Relaxed structures from a DFT study of an O vacancy near the interface of orthorhombic Hf0.5Zr0.5O2(100) on amorphous Al2O3

They can include metastable forms and reference structures, such as a clean host or a free molecule. Learned potentials proposed many of the starting structures, and made any amorphous part.

A periodic cell (Al54Hf25O180Zr25, charge +1, net moment 1 μB), relaxed in r2SCAN:
284
Lattice="11.3069 0 0 0.0483 11.343 0 0 0 24.4208" pbc="T T T"
O 7.116 3.964 0.043
O 6.201 1.592 0.087
O 3.625 8.178 0.105
O 7.513 8.706 0.118
O 4.5 10.763 0.092
O 1.402 3.405 0.166
O 4.696 4.476 0.208
O 8.626 6.125 0.161
O 10.081 10.09 0.385
O 8.968 2.174 0.474
O 11.135 6.46 0.51
O 1.821 10.99 0.521
Zr 6.426 11.096 0.944
Zr 4.144 6.381 1.045
Zr 1.913 1.646 1.145
Zr 8.865 4.259 1.149
Zr 11.098 8.328 1.236
Hf 1.076 5.069 1.409
Hf 9.87 0.624 1.548
Hf 5.542 3.042 1.454
Hf 7.545 7.218 1.505
Hf 3.256 9.729 1.46
O 3.792 1.818 1.8
O 8.172 10.947 1.966
O 10.654 4.033 2.061
O 1.551 8.597 2.062
O 5.928 6.163 2.224
O 9.44 7.923 2.417
O 0.411 1.137 2.496
O 2.794 5.639 2.518
O 5.09 10.213 2.471
O 7.31 3.412 2.559
O 6.069 1.215 2.697
O 3.867 7.997 2.728
O 1.631 3.395 2.781
O 8.368 5.674 2.797
O 10.577 10.27 2.854
O 0.371 6.403 3.098
O 7.094 8.539 3.108
O 2.644 10.941 3.116
O 9.388 1.766 3.212
O 4.875 3.936 3.215
Zr 4.35 0.644 3.718
Zr 8.805 9.661 3.709
Zr 11.145 2.896 3.781
Zr 2.114 7.429 3.786
Zr 6.589 5.13 3.866
Hf 7.553 1.847 4.073
Hf 3.069 4.087 4.109
Hf 9.88 6.372 4.076
Hf 5.325 8.657 4.086
Hf 0.803 10.899 4.093
O 3.165 2.022 4.621
O 0.94 8.861 4.643
O 7.711 11.119 4.623
O 9.994 4.339 4.659
O 5.441 6.615 4.7
O 0.142 1.28 5.132
O 2.41 5.824 5.131
O 9.211 8.097 5.093
O 4.683 10.393 5.121
O 6.933 3.534 5.195
O 5.795 1.309 5.367
O 1.302 3.556 5.407
O 8.094 5.834 5.398
O 3.552 8.128 5.379
O 10.357 10.374 5.427
O 8.837 2.026 5.832
O 4.34 4.29 5.843
O 11.124 6.565 5.817
O 6.618 8.851 5.81
O 2.081 11.082 5.835
Zr 1.947 1.791 6.403
Zr 8.744 4.085 6.421
Zr 4.226 6.364 6.408
Zr 11.002 8.633 6.399
Zr 6.504 10.906 6.384
Hf 9.98 0.617 6.718
Hf 5.494 2.879 6.744
Hf 0.96 5.146 6.726
Hf 7.756 7.424 6.722
Hf 3.253 9.698 6.733
O 3.784 1.717 7.292
O 10.578 3.986 7.303
O 6.078 6.25 7.264
O 1.536 8.572 7.29
O 8.317 10.821 7.303
O 0.452 1.111 7.745
O 2.728 5.658 7.726
O 7.261 3.41 7.787
O 9.521 7.949 7.768
O 5.042 10.203 7.798
O 6.145 1.153 8.031
O 8.436 5.679 8.036
O 3.901 7.954 8.001
O 10.654 10.203 8.029
O 1.606 3.389 8.053
O 9.397 1.757 8.491
O 4.893 3.982 8.496
O 0.367 6.287 8.473
O 7.161 8.524 8.466
O 2.679 10.802 8.501
Zr 4.378 0.593 9.043
Zr 6.613 5.155 9.039
Zr 2.118 7.395 9.011
Zr 11.108 2.86 9.054
Zr 8.848 9.723 9.069
Hf 0.822 10.829 9.3
Hf 7.595 1.852 9.408
Hf 3.083 4.021 9.361
Hf 9.882 6.391 9.368
Hf 5.366 8.611 9.384
O 5.388 6.563 9.837
O 3.172 1.975 9.928
O 0.922 8.81 9.916
O 10.038 4.354 9.983
O 7.697 11.175 9.965
O 0.185 1.194 10.324
O 2.422 5.742 10.261
O 6.982 3.569 10.398
O 9.28 8.118 10.416
O 4.73 10.349 10.504
O 8.064 5.861 10.645
O 10.302 10.441 10.638
O 5.717 1.362 10.708
O 1.299 3.487 10.734
O 3.528 8.083 10.669
O 6.734 8.9 11.031
O 8.883 2.031 11.174
O 4.348 4.25 11.203
O 11.092 6.6 11.237
O 2.097 10.923 11.198
Zr 1.881 1.568 11.543
Zr 4.124 6.296 11.622
Zr 8.669 4.121 11.661
Zr 11.07 8.766 11.659
Zr 6.494 10.909 11.708
Hf 0.849 5.072 11.92
Hf 7.836 7.473 11.932
Hf 3.388 9.577 12.12
Hf 10.007 0.593 12.175
Hf 5.381 2.802 12.185
O 5.953 6.736 12.382
O 10.473 4.105 12.647
O 2.423 5.921 12.749
O 8.419 10.693 12.673
O 3.454 1.972 12.759
O 1.511 8.52 12.789
O 0.386 1.605 12.961
O 7.114 3.546 13.014
O 9.662 8.147 13.132
O 11.106 10.348 13.146
O 6.189 1.038 13.2
O 5.174 9.947 13.199
O 8.569 5.823 13.317
O 3.852 7.742 13.422
O 7.333 8.292 13.784
O 9.398 1.988 13.896
Al 10.963 2.953 13.932
O 1.38 3.85 13.851
Al 5.63 7.738 13.925
O 2.828 10.423 13.921
Al 2.111 7.173 14.027
Al 2.924 2.941 14.148
O 4.444 3.831 14.094
Al 8.617 9.532 14.062
Al 9.915 6.746 14.224
Al 1.161 9.882 14.245
O 0.296 6.245 14.294
Al 7.887 2.729 14.365
Al 6.333 0.377 14.823
O 5.913 6.074 14.823
Al 7.633 5.7 14.874
Al 4.201 9.954 15.003
Al 4.452 5.163 15.204
O 7.673 10.566 15.231
O 2.742 5.809 15.337
O 1.554 8.381 15.299
Al 0.994 4.929 15.376
O 6.953 1.841 15.51
O 8.107 4.11 15.483
O 5.27 8.531 15.489
O 2.385 2.345 15.639
O 10.827 3.829 15.583
O 0.881 11.072 15.623
O 8.941 6.627 15.72
O 4.946 0.031 15.792
Al 1.779 1.023 16.462
O 3.234 9.93 16.546
Al 9.412 3.941 16.7
Al 2.201 8.621 16.943
Al 8.218 10.279 16.883
O 4.438 4.88 16.951
Al 6.124 8.139 16.999
Al 0.062 10.596 17.074
Al 7.314 1.99 17.194
O 1.155 5.237 17.203
O 9.075 2.299 17.338
O 7.863 8.615 17.288
O 6.683 6.429 17.388
Al 2.914 5.656 17.48
O 9.748 10.874 17.496
Al 4.348 10.998 17.495
Al 8.627 6.91 17.624
O 7.289 0.281 17.715
O 0.384 1.032 17.743
O 2.81 0.706 17.85
O 3.112 7.377 17.754
O 6.448 3.222 17.94
Al 5.931 4.86 17.916
O 0.826 9.284 17.924
O 5.365 9.432 17.921
O 9.087 5.102 17.983
O 10.361 7.216 18.256
Al 9.947 1.139 18.393
Al 0.211 5.887 18.574
O 5.059 0.301 19.01
Al 1.654 1.064 19.21
O 3.108 5.345 19.29
Al 0.059 8.357 19.327
Al 6.885 0.126 19.423
O 1.24 7.024 19.463
Al 5.035 9.233 19.615
O 1.668 2.838 19.675
O 5.841 4.956 19.678
O 8.002 6.819 19.716
O 10.228 2.216 19.79
O 10.891 4.8 19.811
Al 3.079 7.252 19.755
O 5.022 7.489 19.843
O 8.885 0.267 19.897
O 3.254 9.213 19.854
Al 9.067 5.176 19.967
O 0.538 11.203 20.03
Al 3.06 3.875 20.218
O 9.834 8.936 20.152
O 6.852 1.635 20.345
O 4.454 2.828 20.316
O 8.118 3.749 20.304
Al 6.329 6.466 20.342
O 6.473 10.038 20.341
Al 0.124 3.267 20.438
O 2.772 0.54 20.516
Al 4.447 1.079 20.456
Al 6.276 3.387 20.454
Al 8.619 2.053 20.645
Al 10.267 10.603 20.692
Al 2.08 10.227 20.774
O 0.833 8.944 20.99
Al 8.914 7.717 21.154
O 9.321 6.013 21.584
O 3.056 7.171 21.79
O 2.507 4.29 21.904
O 5.019 0.295 21.961
O 7.747 8.723 22.048
O 0.242 2.768 22.128
O 6.428 6.261 22.078
Al 6.347 10.3 22.101
O 6.241 3.511 22.272
O 8.756 2.076 22.399
O 0.474 6.356 22.438
Al 0.283 8.111 22.428
O 2.8 10.1 22.431
O 10.278 10.6 22.428
O 5.307 8.899 22.533
Al 2.136 5.902 22.628
Al 3.609 8.55 22.8
Al 1.816 2.985 22.926
O 9.875 8.007 22.909
Al 3.664 0.142 23.117
Al 6.594 7.785 23.116
Al 10.064 6.008 23.304
O 2.755 1.604 23.386
Al 7.304 2.487 23.401
Al 10.201 2.476 23.425
Al 6.057 4.976 23.395
Al 8.85 9.596 23.423
O 7.449 10.891 23.379
O 10.045 4.23 23.776
O 0.822 8.951 23.838
Al 0.255 10.691 23.834
O 11.156 1.11 24.24
O 5.924 6.685 24.332
O 2.422 5.829 24.358

A periodic cell (Al54Hf25O180Zr25, charge +1, net moment 1 μB), relaxed in r2SCAN:
284
Lattice="11.3069 0 0 0.0483 11.343 0 0 0 24.4208" pbc="T T T"
O 6.202 1.595 0.091
O 7.11 3.967 0.053
O 3.622 8.189 0.108
O 7.51 8.713 0.121
O 4.49 10.778 0.091
O 1.399 3.414 0.175
O 4.693 4.484 0.22
O 8.622 6.132 0.163
O 10.077 10.097 0.379
O 8.968 2.181 0.479
O 11.13 6.462 0.521
O 1.81 10.993 0.528
Zr 6.425 11.094 0.935
Zr 4.141 6.391 1.049
Zr 1.911 1.65 1.143
Zr 8.865 4.265 1.147
Zr 11.095 8.337 1.227
Hf 1.074 5.074 1.417
Hf 9.868 0.628 1.544
Hf 5.541 3.044 1.456
Hf 7.544 7.224 1.505
Hf 3.249 9.736 1.456
O 3.789 1.822 1.808
O 8.169 10.952 1.968
O 10.65 4.037 2.07
O 1.545 8.597 2.066
O 5.927 6.172 2.231
O 9.441 7.927 2.42
O 0.408 1.141 2.499
O 2.795 5.642 2.528
O 5.087 10.215 2.469
O 7.308 3.415 2.566
O 6.067 1.217 2.701
O 3.864 8.001 2.731
O 1.629 3.399 2.788
O 8.367 5.679 2.802
O 10.577 10.273 2.852
O 0.372 6.397 3.114
O 7.093 8.544 3.113
O 2.641 10.942 3.122
O 9.387 1.765 3.217
O 4.875 3.939 3.222
Zr 4.348 0.647 3.715
Zr 8.805 9.665 3.705
Zr 11.142 2.898 3.781
Zr 2.111 7.431 3.787
Zr 6.588 5.132 3.865
Hf 7.551 1.849 4.071
Hf 3.067 4.09 4.111
Hf 9.877 6.375 4.079
Hf 5.322 8.659 4.084
Hf 0.8 10.902 4.092
O 3.163 2.024 4.625
O 0.936 8.863 4.649
O 7.709 11.12 4.627
O 9.992 4.341 4.667
O 5.439 6.617 4.705
O 0.141 1.282 5.136
O 2.407 5.827 5.139
O 9.209 8.1 5.1
O 4.682 10.394 5.122
O 6.932 3.536 5.199
O 5.793 1.31 5.37
O 1.299 3.559 5.413
O 8.091 5.836 5.404
O 3.547 8.13 5.381
O 10.354 10.377 5.428
O 8.835 2.027 5.837
O 11.117 6.567 5.831
O 6.614 8.85 5.818
O 2.077 11.083 5.839
O 4.336 4.291 5.851
Zr 1.945 1.792 6.401
Zr 8.743 4.086 6.421
Zr 4.224 6.366 6.408
Zr 10.998 8.636 6.399
Zr 6.504 10.907 6.382
Hf 9.98 0.62 6.719
Hf 5.493 2.88 6.742
Hf 0.958 5.148 6.729
Hf 7.755 7.425 6.725
Hf 3.251 9.7 6.73
O 3.782 1.715 7.291
O 10.576 3.987 7.312
O 6.078 6.251 7.269
O 1.531 8.574 7.299
O 8.317 10.822 7.309
O 2.725 5.66 7.733
O 0.452 1.112 7.752
O 7.258 3.41 7.79
O 9.52 7.95 7.783
O 5.04 10.204 7.797
O 6.144 1.154 8.034
O 8.437 5.679 8.044
O 3.899 7.953 7.999
O 10.653 10.204 8.032
O 1.605 3.392 8.057
O 9.396 1.761 8.496
O 4.891 3.979 8.503
O 0.364 6.283 8.491
O 7.163 8.524 8.475
O 2.677 10.799 8.504
Zr 4.374 0.596 9.036
Zr 6.61 5.15 9.04
Zr 2.117 7.396 9.009
Zr 11.109 2.862 9.056
Zr 8.848 9.724 9.07
Hf 0.821 10.828 9.301
Hf 7.593 1.853 9.405
Hf 3.081 4.021 9.363
Hf 9.877 6.392 9.377
Hf 5.362 8.612 9.377
O 5.386 6.563 9.839
O 3.164 1.975 9.916
O 0.912 8.803 9.929
O 10.049 4.359 9.999
O 7.693 11.174 9.963
O 0.177 1.193 10.331
O 2.42 5.743 10.266
O 6.992 3.566 10.402
O 9.273 8.117 10.447
O 4.725 10.352 10.498
O 8.061 5.853 10.646
O 10.306 10.436 10.641
O 5.709 1.366 10.719
O 1.302 3.489 10.743
O 3.523 8.086 10.664
O 6.716 8.891 11.036
O 8.887 2.032 11.175
O 4.354 4.247 11.218
O 2.087 10.918 11.197
O 11.075 6.604 11.28
Zr 1.891 1.568 11.538
Zr 4.115 6.295 11.614
Zr 8.679 4.113 11.668
Zr 11.069 8.765 11.665
Zr 6.48 10.917 11.699
Hf 0.848 5.067 11.939
Hf 7.808 7.455 11.921
Hf 3.394 9.583 12.114
Hf 10.026 0.609 12.165
Hf 5.383 2.799 12.207
O 5.95 6.706 12.384
O 8.416 10.687 12.646
O 3.476 1.947 12.736
O 10.485 4.094 12.669
O 2.424 5.92 12.751
O 1.511 8.527 12.793
O 0.399 1.601 12.952
O 7.125 3.545 13.026
O 6.245 1.029 13.213
O 9.668 8.188 13.233
O 5.174 9.975 13.188
O 11.085 10.345 13.159
O 8.572 5.83 13.313
O 3.858 7.747 13.411
O 7.308 8.289 13.77
O 9.421 1.974 13.891
O 1.411 3.825 13.893
Al 5.621 7.689 13.937
O 2.837 10.432 13.912
Al 10.993 2.939 13.958
Al 2.12 7.169 14.034
Al 8.576 9.518 13.979
O 4.435 3.759 14.145
Al 2.925 2.837 14.181
Al 9.92 6.716 14.23
Al 1.181 9.887 14.223
O 0.305 6.237 14.289
Al 7.91 2.716 14.367
Al 6.418 0.341 14.83
O 5.905 6.035 14.817
Al 7.635 5.683 14.881
Al 4.23 9.966 14.983
Al 4.439 5.124 15.216
O 7.823 10.537 15.243
O 2.752 5.816 15.329
O 1.556 8.377 15.302
Al 1.008 4.934 15.385
O 7.021 1.802 15.522
O 2.343 2.067 15.55
O 8.128 4.101 15.478
O 5.29 8.52 15.478
O 10.831 3.849 15.585
O 8.932 6.641 15.715
O 0.768 10.955 15.658
O 5.081 11.33 15.794
Al 1.642 0.891 16.532
O 3.256 9.926 16.505
Al 9.425 3.927 16.711
Al 11.048 9.955 16.664
Al 2.235 8.627 16.95
O 4.43 4.871 16.966
Al 6.129 8.142 17
Al 8.234 10.3 16.959
Al 7.344 1.983 17.214
O 1.176 5.238 17.211
O 9.096 2.291 17.343
O 7.877 8.62 17.297
O 6.682 6.432 17.378
Al 2.926 5.659 17.52
O 9.823 10.874 17.486
Al 4.347 11 17.486
Al 8.616 6.894 17.646
O 7.294 0.276 17.733
O 0.453 1.371 17.776
O 3.131 7.38 17.767
O 2.79 0.625 17.861
O 6.456 3.225 17.906
Al 5.936 4.857 17.917
O 0.788 9.197 17.865
O 5.363 9.423 17.918
O 9.063 5.092 17.98
Al 10.104 1.155 18.318
O 10.355 7.194 18.261
Al 0.218 5.873 18.585
O 5.067 0.294 19.006
Al 1.648 1.103 19.184
O 3.129 5.357 19.321
Al 0.072 8.35 19.331
Al 6.905 0.12 19.451
O 1.241 7.006 19.48
Al 5.025 9.241 19.612
O 1.693 2.865 19.744
O 5.859 4.955 19.676
O 7.998 6.816 19.71
O 10.225 2.163 19.816
O 10.876 4.775 19.799
Al 3.081 7.259 19.777
O 3.245 9.217 19.848
O 8.835 0.221 19.941
O 5.02 7.497 19.857
Al 9.062 5.16 19.969
O 0.532 11.202 19.988
O 9.843 8.92 20.15
O 6.838 1.639 20.35
O 4.465 2.837 20.324
O 8.123 3.73 20.307
Al 3.073 3.89 20.258
Al 6.325 6.47 20.347
O 6.459 10.028 20.348
Al 4.444 1.085 20.442
Al 0.114 3.244 20.436
O 2.764 0.562 20.517
Al 6.283 3.388 20.47
Al 8.618 2.016 20.637
Al 10.261 10.607 20.668
Al 2.07 10.254 20.751
O 0.843 8.947 20.982
Al 8.914 7.714 21.148
O 9.32 6.011 21.58
O 3.053 7.184 21.802
O 2.535 4.308 21.945
O 5.015 0.304 21.957
O 7.749 8.718 22.048
O 0.236 2.785 22.14
O 6.424 6.264 22.083
Al 6.337 10.308 22.102
O 6.24 3.521 22.283
O 8.749 2.076 22.401
O 0.474 6.365 22.445
Al 0.281 8.123 22.42
O 2.791 10.114 22.422
O 10.292 10.591 22.415
O 5.304 8.908 22.547
Al 2.136 5.916 22.644
Al 3.601 8.569 22.801
Al 1.813 2.996 22.931
O 9.876 8.005 22.914
Al 3.657 0.154 23.106
Al 6.59 7.79 23.117
Al 10.063 6.015 23.302
O 2.747 1.612 23.398
Al 7.302 2.493 23.401
Al 10.195 2.482 23.421
Al 6.053 4.982 23.403
Al 8.851 9.598 23.412
O 7.445 10.892 23.378
O 10.038 4.237 23.781
O 0.822 8.955 23.837
Al 0.253 10.696 23.823
O 11.15 1.114 24.239
O 5.921 6.692 24.338
O 2.416 5.846 24.376

A periodic cell (Al54Hf25O180Zr25, charge +2), relaxed in HSE06:
284
Lattice="11.3069 0 0 0.0483 11.343 0 0 0 24.4208" pbc="T T T"
O 6.212 1.59 0.111
O 7.122 3.97 0.065
O 7.546 8.684 0.103
O 4.53 10.747 0.116
O 1.419 3.401 0.192
O 4.707 4.486 0.243
O 8.646 6.126 0.178
O 3.644 8.157 0.15
O 10.07 10.113 0.358
O 8.975 2.2 0.483
O 11.157 6.496 0.509
O 1.863 11.018 0.485
Zr 6.425 11.11 0.971
Zr 4.157 6.364 1.069
Zr 1.915 1.649 1.157
Zr 8.875 4.27 1.153
Zr 11.096 8.357 1.211
Hf 1.075 5.08 1.417
Hf 5.545 3.039 1.477
Hf 7.562 7.229 1.513
Hf 3.254 9.729 1.482
Hf 9.869 0.636 1.556
O 3.787 1.823 1.813
O 8.17 10.962 1.971
O 10.649 4.063 2.085
O 1.528 8.622 2.067
O 5.929 6.21 2.249
O 9.458 7.939 2.415
O 0.416 1.148 2.496
O 2.79 5.653 2.521
O 5.087 10.222 2.485
O 7.307 3.425 2.576
O 6.06 1.22 2.713
O 1.622 3.409 2.794
O 8.366 5.684 2.805
O 3.844 8.013 2.756
O 10.563 10.293 2.855
O 0.38 6.407 3.112
O 7.105 8.563 3.108
O 2.643 10.957 3.115
O 9.395 1.786 3.214
O 4.879 3.967 3.217
Zr 4.345 0.64 3.73
Zr 8.804 9.663 3.709
Zr 11.144 2.905 3.783
Zr 2.1 7.433 3.791
Zr 6.591 5.136 3.866
Hf 7.559 1.851 4.082
Hf 3.067 4.091 4.115
Hf 9.886 6.372 4.083
Hf 5.328 8.65 4.093
Hf 0.799 10.902 4.1
O 3.181 2.03 4.63
O 7.733 11.124 4.637
O 10.011 4.346 4.682
O 5.458 6.619 4.724
O 0.952 8.868 4.662
O 0.147 1.29 5.13
O 2.413 5.833 5.132
O 9.218 8.105 5.095
O 4.689 10.392 5.12
O 6.934 3.544 5.198
O 5.806 1.302 5.37
O 1.308 3.558 5.414
O 8.1 5.833 5.404
O 3.556 8.122 5.391
O 10.376 10.375 5.439
O 8.842 2.043 5.835
O 4.34 4.305 5.846
O 11.128 6.584 5.827
O 6.627 8.863 5.812
O 2.089 11.1 5.83
Zr 1.941 1.792 6.396
Zr 8.742 4.086 6.42
Zr 4.22 6.362 6.406
Zr 10.995 8.635 6.402
Zr 6.507 10.901 6.379
Hf 9.975 0.62 6.722
Hf 5.487 2.878 6.736
Hf 0.951 5.146 6.729
Hf 7.75 7.422 6.726
Hf 3.243 9.698 6.729
O 3.772 1.727 7.29
O 10.566 4.004 7.321
O 6.068 6.268 7.28
O 1.514 8.597 7.317
O 8.311 10.834 7.317
O 0.448 1.119 7.744
O 2.715 5.671 7.726
O 7.255 3.416 7.785
O 9.516 7.958 7.782
O 5.032 10.21 7.785
O 6.131 1.156 8.026
O 1.593 3.396 8.05
O 8.426 5.685 8.038
O 3.88 7.956 8.002
O 10.635 10.211 8.048
O 9.399 1.774 8.487
O 4.891 3.992 8.486
O 0.362 6.302 8.491
O 7.166 8.541 8.469
O 2.675 10.808 8.5
Zr 4.363 0.594 9.019
Zr 11.108 2.857 9.043
Zr 6.599 5.145 9.023
Zr 2.105 7.401 9.005
Zr 8.841 9.719 9.068
Hf 0.819 10.816 9.308
Hf 7.59 1.841 9.392
Hf 3.077 4.023 9.351
Hf 9.87 6.395 9.371
Hf 5.351 8.612 9.367
O 5.401 6.566 9.841
O 3.171 1.976 9.907
O 10.073 4.368 9.998
O 0.918 8.801 9.956
O 7.697 11.168 9.957
O 0.186 1.196 10.325
O 2.415 5.75 10.254
O 6.98 3.554 10.4
O 9.257 8.12 10.456
O 4.715 10.358 10.482
O 8.06 5.824 10.618
O 5.71 1.357 10.7
O 1.306 3.489 10.727
O 3.53 8.084 10.665
O 10.332 10.422 10.67
O 6.686 8.891 11.027
O 8.905 2.038 11.156
O 4.35 4.256 11.185
O 2.091 10.936 11.205
O 11.055 6.625 11.302
Zr 1.9 1.581 11.517
Zr 8.688 4.092 11.634
Zr 4.1 6.292 11.596
Zr 11.073 8.762 11.692
Zr 6.453 10.921 11.672
Hf 0.841 5.073 11.917
Hf 7.755 7.42 11.873
Hf 3.376 9.585 12.118
Hf 10.047 0.61 12.163
Hf 5.413 2.818 12.167
O 5.928 6.657 12.382
O 8.393 10.71 12.595
O 3.478 1.987 12.714
O 10.471 4.106 12.655
O 2.416 5.938 12.732
O 1.512 8.539 12.789
O 0.425 1.605 12.946
O 7.157 3.537 13.012
O 6.249 1.031 13.194
O 5.164 9.998 13.177
O 11.069 10.35 13.234
O 8.571 5.84 13.283
O 9.685 8.226 13.306
O 3.864 7.744 13.421
O 7.281 8.285 13.698
O 1.399 3.85 13.825
O 9.443 1.959 13.856
Al 10.992 2.947 13.92
Al 5.624 7.648 13.929
Al 8.508 9.519 13.87
O 2.84 10.417 13.935
Al 2.115 7.173 14.019
Al 2.955 2.957 14.096
O 4.473 3.841 14.055
Al 9.925 6.695 14.193
Al 7.936 2.69 14.341
O 0.306 6.225 14.286
Al 1.178 9.9 14.297
Al 6.443 0.308 14.8
O 5.949 6.028 14.833
Al 7.669 5.643 14.863
Al 4.258 9.928 14.966
Al 4.469 5.133 15.208
O 7.886 10.49 15.216
O 2.758 5.786 15.329
O 1.551 8.361 15.291
Al 1.013 4.918 15.372
O 7.088 1.746 15.5
O 8.181 4.066 15.461
O 5.341 8.501 15.465
O 2.48 2.346 15.593
O 10.868 3.796 15.575
O 8.955 6.62 15.687
O 0.911 11.014 15.728
O 5.109 11.298 15.782
Al 1.793 1.065 16.399
O 3.319 9.857 16.517
Al 9.463 3.875 16.717
Al 2.229 8.598 16.917
O 4.454 4.882 16.952
Al 6.199 8.114 16.972
Al 8.255 10.291 16.95
Al 7.379 1.962 17.192
O 1.166 5.234 17.204
O 7.943 8.595 17.245
Al 0.21 10.718 17.328
O 9.119 2.262 17.404
O 6.733 6.41 17.387
O 9.817 10.873 17.428
Al 2.922 5.632 17.471
Al 4.383 10.947 17.471
O 0.425 1.265 17.611
Al 8.674 6.863 17.602
O 7.274 0.253 17.723
O 2.778 0.625 17.802
O 6.476 3.219 17.826
O 3.105 7.347 17.761
Al 5.956 4.838 17.905
O 0.898 9.243 17.932
O 5.447 9.394 17.917
O 9.145 5.077 17.967
O 10.396 7.21 18.23
Al 10.032 1.1 18.494
Al 0.234 5.883 18.59
O 5.016 0.282 19.01
Al 1.59 1.082 19.114
O 3.091 5.318 19.287
Al 0.076 8.362 19.297
Al 6.856 0.145 19.441
O 1.241 7.034 19.522
O 0.141 11.29 19.515
Al 5.124 9.145 19.6
O 1.651 2.811 19.706
O 5.815 4.894 19.669
O 8.025 6.763 19.726
Al 3.111 7.2 19.735
O 10.907 4.802 19.829
O 5.07 7.414 19.829
O 3.355 9.133 19.836
O 8.798 0.265 19.905
O 10.183 2.25 19.859
Al 9.081 5.152 19.987
Al 3.03 3.864 20.238
O 9.849 8.879 20.156
O 8.076 3.766 20.332
Al 4.33 1.025 20.442
O 6.814 1.653 20.354
O 4.389 2.776 20.352
Al 6.36 6.386 20.351
O 6.462 10.047 20.358
O 2.603 0.436 20.454
Al 0.113 3.268 20.472
Al 6.23 3.364 20.519
Al 10.195 10.582 20.627
Al 8.578 2.067 20.661
Al 2.296 10.084 20.822
O 0.831 9.129 20.936
Al 8.922 7.681 21.163
O 9.343 5.996 21.608
O 3.076 7.173 21.799
O 4.932 0.266 21.941
O 2.476 4.308 21.911
O 7.759 8.702 22.03
O 6.449 6.227 22.088
Al 6.306 10.303 22.114
O 0.243 2.773 22.157
O 6.207 3.5 22.317
O 8.739 2.097 22.417
O 0.488 6.446 22.422
Al 0.275 8.2 22.383
O 10.306 10.626 22.369
O 5.341 8.863 22.548
O 2.882 10.036 22.471
Al 2.125 5.929 22.637
Al 1.815 3 22.948
O 9.883 8.033 22.899
Al 3.672 8.491 22.854
Al 6.633 7.759 23.115
Al 3.645 0.128 23.187
Al 10.091 6.035 23.318
O 2.753 1.609 23.369
Al 7.305 2.497 23.431
Al 10.195 2.496 23.436
Al 6.059 4.977 23.426
Al 8.83 9.592 23.408
O 7.421 10.877 23.378
O 10.077 4.251 23.804
O 0.815 9.001 23.814
Al 0.231 10.724 23.809
O 11.148 1.122 24.252
O 5.933 6.677 24.336
O 2.429 5.827 24.361
